{"formula": "tetragonal Cu2RuSc", "sg": "P4/mmm", "xc": "r2SCAN meta-GGA", "field gradient Vzz (Sc) [×10²¹ V/m²]": 1.99, "field gradient's asymmetry (Sc)": 0.00, "quadrupole coupling size (Sc) [MHz]": 10.6, "highest NQR line (Sc) [MHz]": 2.26, "field gradient Vzz (Ru) [×10²¹ V/m²]": -4.42, "field gradient's asymmetry (Ru)": 0.00}
{"formula": "orthorhombic PtSSb", "sg": "Pca21", "xc": "r2SCAN meta-GGA", "nearest neighbours (Pt–S) [Å]": 2.42, "nearest neighbours (Sb–S) [Å]": 2.48}
{"formula": "triclinic Bi4O19Ru6", "sg": "P1", "xc": "r2SCAN meta-GGA", "mean Bader basin volume (Bi) [Å³]": 18.4, "mean Bader basin volume (Ru) [Å³]": 9.8, "mean Bader basin volume (O) [Å³]": 12.1}
{"formula": "trigonal AlNi6Zr2", "sg": "P-3m1", "xc": "r2SCAN meta-GGA", "colour CIELAB (L*)": 82, "colour CIELAB (a*)": -1, "colour CIELAB (b*)": 4, "colour CIELAB (C*)": 4}
{"formula": "orthorhombic As2Ba5O2", "sg": "Fmmm", "xc": "r²SCAN+rVV10", "electron mass (along c) [m_e]": 0.32, "electron mass (along a) [m_e]": 0.35, "electron mass (along b) [m_e]": 0.45}
{"formula": "orthorhombic La3O7Sb", "sg": "Cmcm", "xc": "r2SCAN meta-GGA", "nearest neighbours (Sb–O) [Å]": 1.99, "nearest neighbours (La–O) [Å]": 2.34}
{"formula": "monoclinic InRbSe2", "sg": "C2/c", "xc": "r²SCAN+rVV10", "nearest neighbours (In–Se) [Å]": 2.58, "nearest neighbours (Rb–Se) [Å]": 3.40}
{"formula": "monoclinic C2Cs2CuO6", "sg": "C2/m", "xc": "r²SCAN shifted to the HSE06 gap", "refractive index at 589 nm (at 6° from c)": 1.56, "refractive index at 589 nm (nearly perpendicular to the bc plane)": 1.62, "refractive index at 589 nm (along b)": 1.90}
{"formula": "Sr2AuSn", "sg": "P21/m", "xc": "r2SCAN meta-GGA", "permittivity at 633 nm (ε1)": -3.5, "permittivity at 633 nm (ε2)": 14}
{"formula": "monoclinic F6Hg3MoTe2", "sg": "C2/m", "xc": "r²SCAN+U+rVV10", "magnetisation [T]": 0.098}
{"formula": "tetragonal Cu2Ho2In", "sg": "P4/mbm", "xc": "r2SCAN meta-GGA", "nearest neighbours (Cu–Cu) [Å]": 2.53, "nearest neighbours (Ho–Cu) [Å]": 2.86, "nearest neighbours (Cu–In) [Å]": 2.97}
{"formula": "monoclinic Al2Ba2Sb4Sr", "sg": "C2/m", "xc": "r²SCAN+rVV10", "mean Bader basin volume (Ba) [Å³]": 30.6, "mean Bader basin volume (Sr) [Å³]": 19.9, "mean Bader basin volume (Al) [Å³]": 11.8, "mean Bader basin volume (Sb) [Å³]": 48.9}
{"formula": "WMnFeGa", "sg": "F-43m", "xc": "r2SCAN meta-GGA", "sizes of spin moments (with spin-orbit coupling, Mn) [μB]": 2.53, "sizes of spin moments (with spin-orbit coupling, Fe) [μB]": 2.40}
{"formula": "tetragonal Ba3Ce2F2O5", "sg": "I4/mmm", "xc": "HSE06 hybrid DFT", "calculated least direct gap [eV]": 1.51}
{"formula": "tetragonal Ag2Pd5Y", "sg": "I4/mmm", "xc": "r2SCAN meta-GGA", "mean Bader charge (Y) [e]": 1.74, "mean Bader charge (Pd) [e]": -0.39, "mean Bader charge (Ag) [e]": 0.11}
{"formula": "monoclinic Ba2InPt6Si", "sg": "C2/m", "xc": "r2SCAN meta-GGA", "remark": "metallic, and in good metals electrons carry most of the heat", "bulk over shear modulus": 3.05, "longitudinal sound speed [km/s]": 3.49, "transverse sound speed [km/s]": 1.67, "mean sound speed [km/s]": 1.88, "Debye temperature [K]": 198, "minimum lattice thermal conductivity [W/(m K)]": 0.48}
{"formula": "tetragonal CdCuF6Rb2", "sg": "P4/mmm", "xc": "r2SCAN meta-GGA", "electron density of states mass [m_e]": 21, "effective density of conduction states at 300 K [per cm³]": 2.3e+21, "distance to the next conduction band of its spin [eV]": 1.85, "hole mass [m_e]": 2.3, "hole density of states mass [m_e]": 3.0, "effective density of valence states at 300 K [per cm³]": 1.3e+20}
{"formula": "Ti6NiRh5", "sg": "Immm", "xc": "r2SCAN meta-GGA", "resistivity times mean free path along worst axis [×10⁻¹⁶ Ω m²]": 15.7}
{"formula": "fcc Sn", "xc": "r2SCAN meta-GGA", "elastic constant (C11) [GPa]": 51.7, "elastic constant (C12) [GPa]": 52.2, "elastic constant (C44) [GPa]": 15.2}
{"formula": "monoclinic As3GeZn2", "sg": "Cc", "xc": "r2SCAN meta-GGA", "remark": "metallic, and in good metals electrons carry most of the heat", "bulk over shear modulus": 2.88, "longitudinal sound speed [km/s]": 4.31, "transverse sound speed [km/s]": 2.10, "mean sound speed [km/s]": 2.36, "Debye temperature [K]": 249, "minimum lattice thermal conductivity [W/(m K)]": 0.60}
{"formula": "orthorhombic CrNa2O4", "sg": "Cmcm", "xc": "r2SCAN meta-GGA", "distance to the next valence band [eV]": 0.07}
{"formula": "Ca4FeSn8", "sg": "Pmm2", "xc": "r2SCAN meta-GGA", "nearest neighbours (Fe–Sn) [Å]": 2.51, "nearest neighbours (Sn–Sn) [Å]": 2.96, "nearest neighbours (Ca–Sn) [Å]": 3.25}
{"formula": "tetragonal Ba3F2O5Tm2", "sg": "I4/mmm", "xc": "r2SCAN meta-GGA", "mean electron effective mass [m_e]": 0.56}
{"formula": "Ac2SeCl2", "sg": "R-3m", "xc": "HSE06 hybrid DFT", "calculated band gap [eV]": 0.00}
{"formula": "tetragonal LaNi2Zr", "sg": "P4/mmm", "xc": "r2SCAN meta-GGA", "mean Bader basin volume (La) [Å³]": 22.7, "mean Bader basin volume (Zr) [Å³]": 14.2, "mean Bader basin volume (Ni) [Å³]": 19.5}
{"formula": "C11H9N5OS", "sg": "P-1", "xc": "r²SCAN+rVV10", "electrons per atom (filled shells, C 2p)": 2.7, "band centre from the valence band top (filled shells, C 2p) [eV]": -5.26, "electrons per atom (filled shells, H 1s)": 0.7, "band centre from the valence band top (filled shells, H 1s) [eV]": -6.28, "electrons per atom (filled shells, O 2p)": 4.3, "band centre from the valence band top (filled shells, O 2p) [eV]": -6.58}
{"formula": "trigonal Cl6SnV", "sg": "P-31c", "xc": "r²SCAN+U+rVV10 shifted to the HSE06 gap", "refractive index at 589 nm (across c)": 2.70, "refractive index at 589 nm (along c)": 1.90}
{"formula": "monoclinic La2S6ScTi", "sg": "P21/c", "xc": "r2SCAN meta-GGA", "hole mass (along b) [m_e]": 6.3, "hole mass (at 3° from c) [m_e]": 11, "hole mass (at 3° from the normal to the bc plane) [m_e]": 27}
{"formula": "Pd4Cu2Au5", "sg": "C2/m", "xc": "r2SCAN meta-GGA", "colour CIELAB (L*)": 81, "colour CIELAB (a*)": 1, "colour CIELAB (b*)": 5, "colour CIELAB (C*)": 5}
{"formula": "cubic GeMgRhRu", "sg": "F-43m", "xc": "r2SCAN meta-GGA", "elastic constant (C11) [GPa]": 333, "elastic constant (C12) [GPa]": 121, "elastic constant (C44) [GPa]": 94.0}
{"formula": "tetragonal AlSb4SnZr10", "sg": "I422", "xc": "r2SCAN meta-GGA", "interband ε2 (3 eV)": 12, "interband ε2 (5 eV)": 9.6}
{"formula": "Ba2ZrTe2S2", "sg": "I4/mmm", "xc": "r²SCAN+rVV10", "electron density of states mass [m_e]": 0.98, "effective density of conduction states at 300 K [per cm³]": 2.4e+19, "distance to the next conduction band [eV]": 0.67, "hole mass [m_e]": 0.44, "hole density of states mass [m_e]": 0.44, "effective density of valence states at 300 K [per cm³]": 7.4e+18}